Simulation summary

compound, symmetry, method, result
Ca₃SiBr, "P3m1, trigonal", r2SCAN, cell volume per atom 31.9 A^3/atom
ReMoTi, "P3̄m1, trigonal", r2SCAN, theoretical density 12.03 g/cm³; energy relative to the most stable decomposition products 61 meV/atom; E_coh per atom 6.26 eV atom⁻¹; electronic density of states at the Fermi level N(E_F) 0.51 per eV per atom